AlB5N6 in Amm2, at 4 gigapascals by GFN1-xTB (tight binding) (remark: doubtful) -> harmonic average of the effective mass of holes over crystal directions 1.805 m_0
ordered Si1.5Ge0.5C in P3m1 by DFT (r2SCAN) -> volume 13.1 A^3/atom
GaB5N3Sb3 in P3m1, at 4.5 gigapascals by optB88-vdW -> density of states N(E) averaged over approximately EF ± 0.4 eV 0.222 states/eV per atom
B2 CoGa in Pm-3m, (110)-plane biaxial strain: +3% by SevenNet-0 (machine-learned potential) -> strain-induced change in total energy 16.58 meV per atom, ⟨σ∥⟩ (tension positive) 6.705 GPa
YNbCS in R3m, at 3 gigapascals by DFT (r2SCAN) -> density of states N(E) averaged over approximately EF ± 0.2 eV 0.245 states/eV per atom, avg. Fermi velocity vF 3.311 10⁵ m/s
CsYHf2O6 in P4/mmm by MACE-MPA-0 (machine-learned potential) -> VRH shear modulus G 80.99 GPa, isotropic Young's modulus in the Voigt–Reuss–Hill (VRH) scheme 208.9 GPa, C11 279.8 GPa, C12 102.7 GPa, C13 95.17 GPa, C33 348.9 GPa
MnVAs2Br2 in Pm, at 1.5 gigapascals by DFT (r2SCAN) -> net magnetization 0.69 Bohr magnetons per atom
LiAuO in Fddd by optB88-vdW (remark: doubtful: it relaxed to a cell whose proportions differ from the given one's by over 8%) -> formation energy -1.12 eV per atom